MgCdGe₂P₄ in I-4, No. 82
functional: DFT (r2SCAN)
√⟨u²⟩ per Cartesian component for Mg at 298 K: 0.108 Å
√⟨u²⟩ per Cartesian component for Cd at 298 K: 0.111 Å
√⟨u²⟩ per Cartesian component for Ge at 298 K: 0.086 Å
√⟨u²⟩ per Cartesian component for P at 298 K: 0.091 Å

Ca₂ScWO₆ in P2₁/c, No. 14
functional: r2SCAN+U
√⟨u²⟩ per Cartesian component for Ca at 298 K: 0.085 Å
√⟨u²⟩ per Cartesian component for Sc at 298 K: 0.062 Å
√⟨u²⟩ per Cartesian component for W at 298 K: 0.053 Å
√⟨u²⟩ per Cartesian component for O at 298 K: 0.083 Å

Sr₂MnN₃ in Cmce, No. 64
functional: DFT (r2SCAN)
√⟨u²⟩ per Cartesian component for Sr at 298 K: 0.083 Å
√⟨u²⟩ per Cartesian component for Mn at 298 K: 0.063 Å
√⟨u²⟩ per Cartesian component for N at 298 K: 0.093 Å

PdZrF6 in R-3
functional: DFT (r2SCAN)
√⟨u²⟩ per Cartesian component for Pd at 298 K: 0.102 Å
√⟨u²⟩ per Cartesian component for Zr at 298 K: 0.101 Å
√⟨u²⟩ per Cartesian component for F at 298 K: 0.145 Å

gray arsenic
functional: r2SCAN+rVV10
√⟨u²⟩ per Cartesian component for As at 298 K: 0.105 Å

Tb₂FeC₄ in Ibam, No. 72
functional: DFT (r2SCAN)
√⟨u²⟩ per Cartesian component for Tb at 298 K: 0.067 Å
√⟨u²⟩ per Cartesian component for Fe at 298 K: 0.066 Å
√⟨u²⟩ per Cartesian component for C at 298 K: 0.073 Å

NiSi₃P₄ in I-42m, No. 121
functional: DFT (r2SCAN)
√⟨u²⟩ per Cartesian component for Ni at 298 K: 0.075 Å
√⟨u²⟩ per Cartesian component for Si at 298 K: 0.075 Å
√⟨u²⟩ per Cartesian component for P at 298 K: 0.073 Å

DyNiSb in F-43m
functional: DFT (r2SCAN)
√⟨u²⟩ per Cartesian component for Dy at 298 K: 0.070 Å
√⟨u²⟩ per Cartesian component for Ni at 298 K: 0.082 Å
√⟨u²⟩ per Cartesian component for Sb at 298 K: 0.069 Å

Na₂MgSn in P6₃/mmc, No. 194
functional: DFT (r2SCAN)
√⟨u²⟩ per Cartesian component for Na at 298 K: 0.157 Å
√⟨u²⟩ per Cartesian component for Mg at 298 K: 0.132 Å
√⟨u²⟩ per Cartesian component for Sn at 298 K: 0.110 Å

petedunnite (CaZnSi₂O₆)
functional: DFT (r2SCAN)
√⟨u²⟩ per Cartesian component for Ca at 298 K: 0.087 Å
√⟨u²⟩ per Cartesian component for Zn at 298 K: 0.077 Å
√⟨u²⟩ per Cartesian component for Si at 298 K: 0.063 Å
√⟨u²⟩ per Cartesian component for O at 298 K: 0.081 Å

Mg₂MnCr₃S₈ in R-3m, No. 166
functional: DFT (r2SCAN)
√⟨u²⟩ per Cartesian component for Mg at 298 K: 0.097 Å
√⟨u²⟩ per Cartesian component for Mn at 298 K: 0.089 Å
√⟨u²⟩ per Cartesian component for Cr at 298 K: 0.083 Å
√⟨u²⟩ per Cartesian component for S at 298 K: 0.094 Å

Ba₃CrZr₂O₉ in C2/m, No. 12
functional: r2SCAN+U
√⟨u²⟩ per Cartesian component for Ba at 298 K: 0.075 Å
√⟨u²⟩ per Cartesian component for Cr at 298 K: 0.058 Å
√⟨u²⟩ per Cartesian component for Zr at 298 K: 0.055 Å
√⟨u²⟩ per Cartesian component for O at 298 K: 0.082 Å

Pd2B in Pnnm
functional: DFT (r2SCAN)
√⟨u²⟩ per Cartesian component for Pd at 298 K: 0.081 Å
√⟨u²⟩ per Cartesian component for B at 298 K: 0.085 Å

Zn₂SeS in P-4m2, No. 115
functional: DFT (r2SCAN)
√⟨u²⟩ per Cartesian component for Zn at 298 K: 0.108 Å
√⟨u²⟩ per Cartesian component for Se at 298 K: 0.093 Å
√⟨u²⟩ per Cartesian component for S at 298 K: 0.093 Å

Ag₃Hg₂In₃Te₈ in P-4, No. 81
functional: r2SCAN+rVV10
√⟨u²⟩ per Cartesian component for Ag at 298 K: 0.188 Å
√⟨u²⟩ per Cartesian component for Hg at 298 K: 0.200 Å
√⟨u²⟩ per Cartesian component for In at 298 K: 0.138 Å
√⟨u²⟩ per Cartesian component for Te at 298 K: 0.142 Å

ZnMnIrO₆ in P-31c, No. 163
functional: r2SCAN+U
√⟨u²⟩ per Cartesian component for Zn at 298 K: 0.081 Å
√⟨u²⟩ per Cartesian component for Mn at 298 K: 0.060 Å
√⟨u²⟩ per Cartesian component for Ir at 298 K: 0.055 Å
√⟨u²⟩ per Cartesian component for O at 298 K: 0.073 Å

MgZnTi₂O₆ in R3, No. 146
functional: DFT (r2SCAN)
√⟨u²⟩ per Cartesian component for Mg at 298 K: 0.073 Å
√⟨u²⟩ per Cartesian component for Zn at 298 K: 0.079 Å
√⟨u²⟩ per Cartesian component for Ti at 298 K: 0.064 Å
√⟨u²⟩ per Cartesian component for O at 298 K: 0.072 Å

Sr₄Zn₆F₁₉ in I23, No. 197
functional: DFT (r2SCAN)
√⟨u²⟩ per Cartesian component for Sr at 298 K: 0.096 Å
√⟨u²⟩ per Cartesian component for Zn at 298 K: 0.098 Å
√⟨u²⟩ per Cartesian component for F at 298 K: 0.114 Å

Pb₂CdI₆ in P-31m, No. 162
functional: r2SCAN+rVV10
√⟨u²⟩ per Cartesian component for Pb at 298 K: 0.172 Å
√⟨u²⟩ per Cartesian component for Cd at 298 K: 0.181 Å
√⟨u²⟩ per Cartesian component for I at 298 K: 0.169 Å

rhombohedral trinickel diselenide
functional: DFT (r2SCAN)
√⟨u²⟩ per Cartesian component for Ni at 298 K: 0.078 Å
√⟨u²⟩ per Cartesian component for Se at 298 K: 0.073 Å

europium(II) tetraborate in Pmn2₁, No. 31
functional: DFT (r2SCAN)
√⟨u²⟩ per Cartesian component for Eu at 298 K: 0.075 Å
√⟨u²⟩ per Cartesian component for B at 298 K: 0.058 Å
√⟨u²⟩ per Cartesian component for O at 298 K: 0.063 Å

Sr₂ZnScO₅ in Cmc2₁, No. 36
functional: DFT (r2SCAN)
√⟨u²⟩ per Cartesian component for Sr at 298 K: 0.082 Å
√⟨u²⟩ per Cartesian component for Zn at 298 K: 0.090 Å
√⟨u²⟩ per Cartesian component for Sc at 298 K: 0.079 Å
√⟨u²⟩ per Cartesian component for O at 298 K: 0.089 Å

Ti3SiO in Cmcm
functional: DFT (r2SCAN)
√⟨u²⟩ per Cartesian component for Ti at 298 K: 0.061 Å
√⟨u²⟩ per Cartesian component for Si at 298 K: 0.064 Å
√⟨u²⟩ per Cartesian component for O at 298 K: 0.065 Å

lithium arsenide in P6₃/mmc, No. 194
functional: DFT (r2SCAN)
√⟨u²⟩ per Cartesian component for Li at 298 K: 0.148 Å
√⟨u²⟩ per Cartesian component for As at 298 K: 0.092 Å